Computed values

- BaTiO3(001) thin-film capacitor (polar tetragonal P4mm phase) with Rh-terminated RhAl(001) electrodes at zero bias (short circuit), 16 cation planes thick, ending in TiO2 below and BaO above, CsCl-type RhAl strained to fit the film, abrupt single-domain model, polarized toward the top interface, at the interface that the polarization points away from: r2SCAN+rVV10 (remark: not checked against measurements; the electrode is strained by up to 5.7%) interfacial O–Rh contact density (O in the film, Rh in the electrode) 12.7 per nm², d_min(O_film–Rh_electrode) 2.08 Å, average O(film)–Rh(electrode) contact distance 2.08 Å, interfacial Ti–Rh contact density (Ti in the film, Rh in the electrode) 25.4 per nm², d_min(Ti_film–Rh_electrode) 2.95 Å, average Ti(film)–Rh(electrode) contact distance 2.95 Å